Computed values

r²SCAN+rVV10 predicts that a silicon interstitial defect (Si<sub>i</sub>) in In<sub>4</sub>AsP<sub>3</sub> [P-43m] (alloy with ordered site occupancies) (remark: this charge state isn't settled) has a distance from the Si atom to its nearest neighbour, P (charge 0) of 2.26 Å.
hybrid DFT (HSE06) predicts that a silicon interstitial defect (Si<sub>i</sub>) in zincblende AlP (remark: the guest may have taken a host atom's site) has a distance from the Si atom to its nearest neighbour, P (charge +4) of 2.26 Å.